Calculated properties

GFN1-xTB (tight binding) gives tetragonal ordered Ge0.9Si0.1 (I-4m2, No. 119) (+3.6% shear strain between [001] and [100]) a lowest optical phonon at the zone centre (negative if imaginary) of 49.71 cm⁻¹.
rVV10 gives TiMoTe4 (P-6m2) (+1.2% biaxial strain in the (0001) plane) a volume of 28 Å³ per atom.
DFT-LDA predicts that GaGe2InTe5 (P3m1) (on the lattice of ScGe2InTe5) has a density of states within about 0.2 eV of the Fermi level of 0.335 states/eV per atom.
AM05 gives monoclinic BeCd2HgTe4 (Pm, No. 6) (+1.5% biaxial strain in the (010) plane) a calculated smallest direct gap of 0.522 eV.
HSE06@PBE gives CdI2-type hafnium(IV) sulfide (-2.4% biaxial strain in the (0001) plane) a calculated smallest direct gap of 2.598 eV.
DFT (PBEsol) gives orthorhombic Hg3Sb (Pmmm, No. 47) a lowest optical phonon at the zone centre (negative if imaginary) of 20.59 cm⁻¹.
SevenNet-0 (machine-learned potential) predicts that monoclinic AsCu2Mn2Sb (P2_1/m, No. 11) has a volume of 16 Å³ per atom.
HSE03 gives tetragonal As2KMg2Na (P4mm, No. 99) (+1.5% biaxial strain in the (100) plane) a calculated band gap of 1.4 eV.
MACE-MPA-0 (machine-learned potential) gives KInOS (Pmm2) a volume of 25 Å³ per atom.
Stillinger-Weber (force field) gives rhombohedral Cd7S5Se2 (R3m, No. 160) a volume of 26 Å³ per atom.
PET-OMat-S (machine-learned potential) gives orthorhombic O4RuTa (Cmmm, No. 65) a bulk modulus of 215 GPa.
HSE06@PBE predicts that tetragonal GeSi5 (I-4m2, No. 119) (-1.5% biaxial strain in the (001) plane) has a calculated smallest direct gap of 1.270 eV.
DFT (r2SCAN) predicts that monoclinic Ba2F9FeGa (P2_1, No. 4) has a net magnetic moment of 0.3 μB per atom.
PET-MAD-S 1.6 (machine-learned potential) predicts that tetragonal BMg2 (P4_2/mnm, No. 136) (remark: without LO-TO splitting) has a highest zone-center phonon frequency of 522 cm⁻¹.
PBE+U gives monoclinic MnO7Y4 (C2/m, No. 12) a largest spin moment on one atom of 4.470 μB.
rev-vdW-DF2 predicts that monoclinic Ge8SSe3Te4 (Pm, No. 6) (+0.8% uniaxial strain along [010]) has a lattice constant a of 8.712 Å, a lattice constant b of 4.086 Å, a lattice constant c of 11.61 Å, a density of 5.465 g/cm³, a mean distance to the nearest neighbour of 2.628 Å and a shortest distance from S to its first shell of neighbours of 2.415 Å.